Within r2SCAN, Ti4InSn in C2/m, #12 is found to have a V/N of 18.3 Å³/atom.

Within r2SCAN, GdRh2Si2 in I4/mmm is found to have a mean Bader basin volume V_Bader of Gd of 16.5 Å³, a mean Bader basin volume V_Bader of Rh of 18.7 Å³ and a mean Bader basin volume V_Bader of Si of 14.1 Å³.

Within HSE06, Y4CSe3 in Cmmm, #65 is found to have a theoretical band gap of 0.00 eV.

HfZr2Ir2CuAl3 in Amm2, #38 was studied in r2SCAN, where its B_0 equals 164 GPa.

Within r2SCAN, dipraseodymium trioxide (Pr2O3) in Ia-3, #206 (remark: 4f levels left out) is found to have an energy above the convex hull of 0.0 meV/atom and a density ρ of 6.13 g/cm³. As measured, it has a density of 6.32 g/cm³ (cubic, theoretical density).

Within r2SCAN, ordered ZrCuGe0.5Si0.5P in P-4m2, #115 is found to have a C11 of 280 GPa, a C12 of 77.6 GPa, a C13 of 86.9 GPa, a C33 of 220 GPa, a C44 of 91.3 GPa and a C66 of 112 GPa.

Y3Pt2CuIn3 in P-62m, #189 was studied in r2SCAN, where its ⟨q_Bader⟩(Y) equals 1.72 e, its ⟨q_Bader⟩(Pt) equals -1.89 e, its ⟨q_Bader⟩(Cu) equals -0.75 e and its ⟨q_Bader⟩(In) equals -0.21 e.

Pd8GaTe2 in Immm, #71 was studied in r2SCAN, where its DOS at the Fermi level (SOC included) equals 0.52 per eV per atom.

Within r2SCAN, Nb2VSi6 in C222, #21 (remark: metallic, and in good metals electrons carry most of the heat) is found to have a B/G ratio of 1.21, a v_l of 8.47 km/s, a transverse wave speed c_T of 5.31 km/s, a Debye velocity of 5.84 km/s, a Debye characteristic temperature of 723 K and a minimum lattice thermal conductivity κ_min of 1.8 W/(m K).

Within r2SCAN+rVV10, C14H6N4O7 in P21, #4 is found to have a CBM effective mass of 15.00 m_e.

Within r2SCAN, Zr4SiAs in P4/mcc, #124 is found to have an unscreened plasma frequency of 3.29 eV, a r.m.s. Fermi speed of 5.08 ×10⁵ m/s, an interconnect figure of merit ρλ of 25.1 ×10⁻¹⁶ Ω m², a minimum plasma frequency of 1.83 eV, a Drude plasma energy (maximum over directions) of 5.08 eV and an electrical resistivity times electron mean free path (ρ·λ) for transport along the best axis of 11.4 ×10⁻¹⁶ Ω m².

Sc15C19 in P4/mnc, #128 was studied in r2SCAN, where its Sc 3d partial density of states at the Fermi level per eV per Sc atom equals 0.45 and its C 2p partial density of states at the Fermi level per eV per C atom equals 0.12.

Within r2SCAN, Ta5Cr4Fe in P4/mmm, #123 is found to have a magnetization M of 0.00 Bohr magnetons per atom.

BaSrAu in Pbca, #61 was studied in r2SCAN, where its enthalpy of formation equals -0.57 eV atom⁻¹.

Within r2SCAN+rVV10, Na3Pa2ZrTe6 in C2/m, #12 is found to have a first-neighbor distance r(Zr–Te) of 3.00 Å, a first-neighbor distance r(Pa–Te) of 3.10 Å and a first-neighbor distance r(Na–Te) of 3.15 Å.

Within r2SCAN, RhBO3 in R-3c, #167 is found to have a ⟨q_Bader⟩(Rh) of 1.50 e, a ⟨q_Bader⟩(B) of 2.42 e and a ⟨q_Bader⟩(O) of -1.30 e.